First-principles data

[DFT-r2SCAN] Au₃Cu₄Ge (#123): states at the Fermi level per eV per atom of its element (Cu 3d) = 0.10, states at the Fermi level per eV per atom of its element (Au 5d) = 0.076, states at the Fermi level per eV per atom of its element (Ge 4s) = 0.096, states at the Fermi level per eV per atom of its element (Ge 4p) = 0.35
[r2SCAN+U] CoBa₃O₄ (#15): Curie Weiss temperature = 6.0 K
[DFT-r2SCAN] Li2AgBi (F-43m): wavelength (dip in reflectance) = 530 nm, reflectance (dip in reflectance) = 38 %
[DFT-r2SCAN] Ag₂TiHf (#99): resistivity times mean free path along worst axis = 21.8 ×10⁻¹⁶ Ω m²